Simulation summary

* Ge4SSeTe2 (Pm), two-dimensional crystal, 1 layer: HSE06@PBE (remark: doubtful) ionization potential 4.7 eV
* PtPdSi2 (Pmc2_1): r2SCAN+SOC energy of formation -0.6 eV per atom
* MgO, (110)-oriented film, about 10 Å thick: HSE06@PBE calculated band gap 3.7 eV
* HgZnS2 (P3m1): PBE lattice constant a 4.023 Å, lattice constant c 20.08 Å